Calculated properties

CoC<sub>6</sub>N<sub>6</sub>H<sub>8</sub>O<sub>2</sub> (C2/m, monoclinic), neutral vacancy on the N sublattice (next to 1 C), 46-atom cell; vdW-DF2; M<sub>tot</sub> per cell 4.998 μB; maximum site-projected spin moment 2.596 μB
Mg<sub>4</sub>AlTaO<sub>8</sub> (F-43m, cubic), Hf at the Ta position, 1 in 4; r2SCAN+rVV10; M<sub>tot</sub> per cell 1 μB; maximum site-projected spin moment 0.054 μB